First-principles data

formula; symmetry; case; method; remark; result
sodium iron oxide (Na₂FeO₄); Cmcm, no. 63; v_{O} (q = 0) center (4-fold site), calculated in a cell of 28 atoms; PBE; -; "mean outward shift of the defect site's first shell of neighbours 0.352 Å; largest shift of a host atom 0.465 Å"
ZrGeO₄ (010) surface; Cmmm, no. 65; film thickness 13.4 Å; r²SCAN; -; ionization potential 7.66 eV
Fe-Ni compound Fe₃Ni₂; C2/m, no. 12; (001) slab, film thickness 11.0 Å; MACE-MPA-0 (machine-learned potential); -; surface energy 2.35 J/m²
titanium niobium nitride (Ti₄NbN₅); Immm, no. 71; -; PBEsol; -; density of states within about 0.2 eV of the Fermi level 0.425 states/eV per atom
TiAsCl; P3m1; sheet, 1 layer; PBEsol; doubtful: it includes the strain energy of another functional's geometry; formation energy -0.92 eV per atom
gallium aluminum nitride (Ga₂AlN₃); Imm2, no. 44; -; MACE-MPA-0 (machine-learned potential); -; volume 11.3 Å³ per atom
h-WO₃ (112̄0) surface; P6/mmm, no. 191; film thickness 8.6 Å; PBEsol; -; surface energy 1.28 J/m²
Tl2ZnGeSe4; I-42m; -; HSE06@PBE; -; calculated band gap 0.73 eV
TaSiC₂; P6₃mc, no. 186; Si_{C} (q = 0) center (next to 3 Si and 1 Ta), calculated in a cell of 32 atoms; PBEsol; -; density of states within about 0.4 eV of the Fermi level 0.323 states/eV per atom
Al₂InSe₂S; -; atomically thin sheet; HSE06@PBE; doubtful; electron affinity 3.57 eV
B2 FeCo; -; v_{Fe} (q = 0) center, Co-rich environment, 32 atoms per supercell; SevenNet-l3i5 (machine-learned potential); -; formation energy 1.45 eV
PbSbAsO₆ (112̄0) surface; P312, no. 149; film thickness 5.1 Å; LDA; -; electron affinity 4.27 eV
WSeTe; -; v_{Se} (q = 0) center in a sheet, calculated in a cell of 36 atoms; PBE; doubtful; ionization potential 5.29 eV
Si₃Ge₂Sn (112̄0) surface; P3m1, no. 156; H-terminated 8.0 Å slab; PBEsol; -; "distance between the film's outermost nuclei other than H 6.462 Å; shortest distance between two atoms other than H 2.344 Å"
barium strontium niobium oxide (Ba₃SrNb₂O₉); P3̄m1, no. 164; La_{Ba} center (12-fold site), 1 in every 6 substituted; HSE06; doubtful; "net spin moment of the cell 1 μB; largest spin moment on one atom 0.272 μB"
lithium niobium bismuth oxide (Li₂NbBiO₆); R3̄, no. 148; (112̄0) slab, film thickness 10.5 Å; HSE06@PBE; -; calculated smallest direct gap 2.332 eV
Ag-Al compound AgAl; R3̄m, no. 166; (112̄0) slab, film thickness 10.2 Å; PBE+D3(BJ); doubtful: it includes the strain energy of another functional's geometry; surface energy 1.37 J/m²
ordered GaSe₀.₇₅S₀.₂₅; -; Se_{Ga} (q = 0) center (site 4 of 4) in a sheet, calculated in a cell of 32 atoms; PBE+D3; doubtful; ionization potential 5.46 eV
palladium platinum germanide (PdPt₅Ge₃); Amm2, no. 38; -; LDA; -; mean distance from Pt to its 4 nearest neighbours 2.596 Å
CrWGe₂Si₂ (010) surface; Amm2, no. 38; film thickness 6.9 Å; PBE; doubtful; work function 4.30 eV
VHf₂CN₂ (010) surface; Imm2, no. 44; film thickness 4.4 Å; PBEsol; "not the ground state; doubtful"; calculated band gap 0.00 eV
IrNiGaBi; Pmn21; (100) surface, 7.8 Å film; r²SCAN+rVV10; doubtful: it includes the strain energy of another functional's geometry; surface energy 1.20 J/m²
TaNbN2; Imm2; (100) surface, 5.9 Å film; PET-OMAD-S (machine-learned potential); -; surface energy 2.91 J/m²
yttrium scandium indium nitride (YScIn₂N₄); Pmm2, no. 25; -; PBEsol; -; "lattice constant a 3.319 Å; lattice constant b 4.695 Å; lattice constant c 6.503 Å; density 6.875 g/cm³; mean distance to the nearest neighbour 2.294 Å; mean distance from In to its 6 nearest neighbours 2.343 Å"